| Compound | Space group | Theory | Remark | Calculated VBM–CBM gap [eV] | expt. |
|---|---|---|---|---|---|
| Zn2Ga8Al3 | #65 | r²SCAN | - | 0.00 | - |
| C6H15N3O10P2 | P21 | HSE06 | - | 5.98 | - |
| K5EuMo4O16 | #10 | HSE06 | - | 3.16 | - |
| Rb2CaSn2Se4 | #12 | HSE06 | - | 1.19 | - |
| tetragonal terbium pyrogermanate | - | r²SCAN | 4f levels left out | 4.62 | - |
| KPu(PO4)2 | #12 | r2SCAN+U | - | 1.10 | - |
| Li3Al2RhO6 | #12 | HSE06 | - | 4.44 | - |
| Na2LiTaSe4 | #111 | HSE06 | - | 3.49 | - |
| BaSrPdO4 | #107 | r²SCAN | - | 0.00 | - |
| NiCr3O6 | #146 | r2SCAN+U | - | 0.21 | - |
| Fr2ZnF5 | #123 | HSE06 | - | 1.58 | - |
| KGdTeSe | R3m | HSE06 | - | 2.08 | - |
| La2Cu(SeO3)4 | P21/c | HSE06 | - | 4.15 | - |
| ZrAt2Cl | #63 | HSE06 | - | 0.00 | - |
| LiMnAlO4 | #74 | HSE06 | - | 3.93 | - |
| C14H10BrN3 | #9 | HSE06 | - | 2.55 | - |
| Zr2Ni9Ga | #123 | r²SCAN | - | 0.00 | - |
| CsAg2YCl6 | R3 | r2SCAN+rVV10 | - | 2.89 | - |
| BiInS2 | #11 | r2SCAN+rVV10 | - | 0.61 | - |
| Mn2O3 (manganese sesquioxide) | #148 | HSE06 | - | 1.38 | Mn2O3 (ζ, perovskite, P-1): band gap = 0.45 eV (direct) |
| tinaksite (K2NaCa2TiSi7O19(OH)) | - | HSE06 | - | 5.36 | - |
| SrMgCu2H6 | #15 | HSE06 | - | 2.36 | - |
| Sc2Te5O13 | P-1 | r2SCAN+rVV10 | - | 3.23 | - |
| ZrAu6Zn | C2/m | HSE06 | - | 0.00 | - |
| ordered Rb0.8Na0.2At | #166 | r2SCAN+rVV10 | - | 3.37 | - |
| K2TiSi6O15 | #9 | r²SCAN | - | 4.08 | - |
| peretaite (CaSb4O4(SO4)2(OH)2·2H2O) | - | r2SCAN+rVV10 | - | 4.14 | - |
| Rb3Na2PbF9 | P-3m1 | HSE06 | - | 3.43 | - |
| CeRhPO | #129 | HSE06 | - | 0.00 | - |
| C6H20CuNiO16 | P-1 | r2SCAN+U+rVV10 | - | 1.76 | - |
| ordered Cu2In0.5Ga0.5 | #12 | r²SCAN | - | 0.00 | - |
| Li2PaNpS4 | P2/m | HSE06 | - | 0.00 | - |